According to MS1, a neutral missing tin atom in Mg3Ag3Sn (P63/m) (28-atom supercell) has a DOS near EF (about ±0.4 eV) of 0.323 states/eV per atom.
At the DFT-LDA level, a neutral selenium-on-sulfur antisite (site 2 of 2) in Pb7S3Se4 (C2/m) (28-atom supercell) shows a calculated HOMO-LUMO energy gap ΔEHL of 0.017 eV.
According to DFT (PBEsol), the (0 1 0) surface of Sc6Se2S3 (C2/m) (16.4 Å slab) has a DOS near EF (about ±0.2 eV) of 0.581 states/eV per atom.
At the OFR2 level, the (0 0 1) surface of TaPt2Pd (Pmmn) (14.5 Å slab) shows a vacuum work function of 5.06 eV.
According to DFT (PBEsol), Cr5Mn (C2/m) has a V/N of 11.0 A^3/atom.
According to r2SCAN+rVV10, the (1 1 0) surface of Ni4AgAl5 (P4/mmm) (8.1 Å slab) has a DOS near EF (about ±0.2 eV) of 0.450 states/eV per atom.
At the vdW-DF2 level, Hf2Mn3Fe (P63/mmc) shows a magnetization M of 0.87 μ_B/atom.
According to HSE06 hybrid DFT, a lead-on-iron substitution in ordered Cs2K0.5Li0.5FeF6 (R-3m) (1 of 4 replaced) (remark: doubtful: it includes the strain energy of another functional's geometry) has a substitutional energy of 3.57 eV.
At the r2SCAN meta-GGA level, the (11-20) surface of MgCd2SSe2 (P3m1) (7.8 Å slab) shows a VBM depth below vacuum of 5.95 eV.
At the r2SCAN meta-GGA level, a bromine-on-antimony substitution in zinc-blende GaSb (1 of 16 replaced) shows an a-axis length of 6.169 Å, a mean dopant-site bond length (CN = 4) of 2.810 Å and a relative change in volume per atom of 1.835 %.
At the MS0 level, the (0001) surface of Ta4Mo (R-3m) (9.4 Å slab) shows a DOS near EF (about ±0.2 eV) of 1.204 states/eV per atom.
At the HSE06 hybrid DFT level, the (11-20) surface of RbKCd2As2 (P-3m1) (9.0 Å film) shows a calculated bandgap energy of 1.33 eV.
At the DFT (PBEsol) level, O substituting for P (next to 3 Al and 1 In) in InAl3P2As2 (Cm) (1 in 8) (remark: doubtful: it relaxed to a cell whose proportions differ from the given one's by over 8%) shows a total magnetic moment per cell of 0.833 μ_B and a maximum local spin moment of 0.119 μ_B.
According to r2SCAN meta-GGA, an antimony-on-tellurium substitution (4-fold site) in Sc4GeTe4 (C2/m) (1 of 24 replaced) has a substitutional energy of 1.75 eV.
At the BEEF-vdW level, a neutral manganese-on-platinum antisite (5-fold site) in Ba2MnPt3Sn4 (P-4m2) (30-atom supercell, elemental reference states) (remark: doubtful: it includes the strain energy of another functional's geometry) shows an E_form of 1.83 eV.
According to PET-OMAD-S (machine-learned potential), BeSnSb2 (I-42d) has a V/N of 27.5 A^3/atom.
According to DFT-LDA, IrRhNi2Al4 (R-3m) (remark: doubtful: it includes the strain energy of another functional's geometry) has a ΔHf of -0.83 eV per atom.
At the DFT-LDA level, a lead-on-zinc substitution in ZnMoO4 (P2/c) (1 of 8 replaced) (remark: doubtful: it includes the strain energy of another functional's geometry) shows a substitutional energy of 1.59 eV.
At the BEEF-vdW level, Mo substituting for Nb (site 1 of 6) in Nb4AsP3 (Pmm2) (1 in 16) shows a substitutional energy of 0.73 eV.
At the HSE06 hybrid DFT level, a bismuth-on-cobalt substitution (site 1 of 2) in tavorite-type LiCoSO4F (1 of 4 replaced) shows a calculated largest gap near EF of 2.577 eV, a calculated HOMO-LUMO energy gap ΔEHL of 0.060 eV, a total magnetic moment per cell of 8 μ_B and a maximum local spin moment of 2.707 μ_B.
According to rVV10, a two-dimensional crystal of ordered MoS1.2Se0.8 (Cm) (1-layer) has a ΔHf of -0.73 eV per atom.
According to DFT-LDA, a neutral missing scandium atom (14-fold site) in Sc3RuPt2 (P4/mmm) (24-atom supercell, elemental reference states) (remark: doubtful: it includes the strain energy of another functional's geometry) has an E_form of 4.08 eV.
At the vdW-DF level, the (0 0 1) surface of Mg4YPt2 (P42/mnm) (4.4 Å slab) (remark: doubtful) shows a DOS near EF (about ±0.2 eV) of 0.704 states/eV per atom.
According to PET-MAD-S 1.6 (machine-learned potential), the (0 1 0) surface of Ba2InPbP (P21/m) (7.1 Å slab) has a surface energy per unit area of 0.63 J m-2.